{"formula": "gaseous BaI", "case": "name: barium monoiodide", "xc": "ωB97X-D3(BJ)", "remark": "the neutral has a lower form", "r(Ba-I) [Å]": 2.928}
{"formula": "vacuum-separated ZrO2 (011) slab containing 8 cation planes and constructed from the non-centrosymmetric orthorhombic structure (space group Pca2_1)", "case": "polar axis c, with 2 × (F⁻ added on the positive face and O replaced by F on the negative face) per 38 Å² cell", "xc": "r2SCAN+rVV10", "remark": "not checked against measurements; it may have no barrier to the lower form; only metastable", "⟨d_M–O⟩ for μ_3-O at the negative polar surface [Å]": 2.14, "average net Bader charge of O with 3 cation neighbors at the P− surface [e]": -1.30}
{"formula": "amorphous InGaZnO4 (cooled at 270 K/ps)", "case": "O atom (neighbours Ga at 1.83 Å (which has 3 O), In at 2.17 Å (6 O), In at 2.21 Å (5 O), In at 2.21 Å (6 O); 2.88 Å from the defect) at an O vacancy (charge +1; the missing O was bonded to 1 In, 1 Ga and 1 Zn; nearest metals Zn at 1.7 Å, Ga at 2.1 Å, In at 2.5 Å, Ga at 3.2 Å and Ga at 3.5 Å)", "xc": "HSE06 on r2SCAN geometries", "remark": "a learned potential made the glass; this form is never the stable one in HSE06", "N_s↑ − N_s↓ in the atom's PAW sphere [electrons]": 0.006, "p-orbital spin population in the atom's PAW sphere [electrons]": 0.059}
{"formula": "SiH(CH3)3* → Si(CH3)3* + H* on Ir(111) precovered with 11.6 F/nm²", "case": "1.03 nm² cell", "xc": "harmonic transition-state theory on optB88-vdW//rev-vdW-DF2", "remark": "the same calculation in rev-vdW-DF2 missed its lab check on clean surfaces' barriers; any barrier to entering the layer is left out; may be too fast, as any rise to the separated fragments isn't counted", "log10(reaction probability per collision from the gas) at 300 °C, site blocking by the layer ignored": 0.0}